Simulation summary

| formula | space group | method | computed smallest vertical gap minus fundamental gap at the optimally tuned hybrid level [eV] |
|---|---|---|---|
| BeGeN2 | Pmc21 | an optimally tuned hybrid (PBE-based, with a spin-orbit correction) | 0.00 |